DFT results

| Crystal | Case | Method | Remark | Result |
|---|---|---|---|---|
| gaseous GeCl3(NHtBu) | name: (tert-butylamino)trichlorogermane | ωB97X-D3(BJ) | - | minimum center–ligand bond length r(Ge–Cl) 2.124 Å; longest Ge–Cl distance from the central atom to a ligand 2.136 Å; Ge–N distance 1.790 Å; smallest Cl–Ge–Cl bond angle 105 degrees; max. bond angle Cl-Ge-Cl 108 degrees; min ∠Cl-Ge-N 106 degrees |
| the reaction CHCHCCCHO* → CCCHO* + C2H2* on Mo(321) | - | optB88-vdW//rev-vdW-DF2 | not checked against measurements | Δ_rE for separately adsorbed species -0.73 eV |
| β-Si3N4(0001) with 6.0 NH2 and 6.0 NH per nm² | band of the N-H stretch of hydrogen-bonded NH bonded to Hf and Si (one mode per cell) at the reacting site after the step N-H* + HfCp(NMe2)3 → N-Hf(C5H5)(NMe2)2* + HNMe2, 1.5 nm² cell | DFT (PBEsol) | not checked against measurements; the product may have lower forms | IR intensity per cell from the dynamic dipole normal to the surface 64 km/mol |
| gas-phase dissociative ionization e⁻ + SnMe3Br → SnMe3 + Br⁺ + 2 e⁻ | - | ωB97M-V//ωB97X-D3(BJ) | not checked against measurements | thermodynamic threshold energy at 0 K 15.36 eV |
| single Cu atom on freestanding monolayer h-BN with a tetravacancy (one B and its three nearest neighbours missing) | - | RPBE on r2SCAN+rVV10 geometries | the same calculation in r2SCAN+rVV10 missed its lab check | E_bind at the most favourable binding site, free-atom reference, positive when bound 0.95 eV; lowest-energy-site energy with respect to an adatom on the pristine monolayer -1.07 eV |
| Cl substituting for Ir at the metastable form of the coincidence interface of IrAl(110) with O-terminated α-quartz SiO2(0001) | substitutional solute on the Ir sublattice at 0.3 Å from the interfacial plane, 1.27 nm² per solute, 10:6 supercell matching, rotation 0°, in-plane strain in SiO2 of 1.4% and -0.6% | r2SCAN meta-GGA | not checked against measurements; an idealized interface, with no sites tried inside the SiO2; the partner has distorted; the clean interface may be only metastable; the host has moments that may be an artifact; the solute relaxes over 1 Å off that site | segregation energy relative to a substitutional site in bulk IrAl (negative = favorable segregation) -5.12 eV |
| a-In-Ga-O (cation ratio In:Ga = 1:5) | O atom (bonded to 3 Ga; 3.97 Å from the defect) at an O vacancy (charge +2; the missing O was bonded to 3 Ga; nearest metals Ga at 2.0 Å, Ga at 2.2 Å, Ga at 2.3 Å, Ga at 3.2 Å and Ga at 3.9 Å) | r2SCAN meta-GGA | such values missed their lab check; a learned potential made the glass | oxygen-17 quadrupolar coupling C_Q 4.97 MHz; EFG asymmetry parameter η 0.24 |
| interstitial B at the (101) twin boundary in MnP-type NiSi | most stable site, one solute atom per 1.01 nm² | r2SCAN meta-GGA | - | minimum B-Ni distance from the solute 2.02 Å; minimum B-Si distance from the solute 2.14 Å; Bader charge of the B solute -0.51 e; Voronoi volume of the B solute 9.1 Å3 |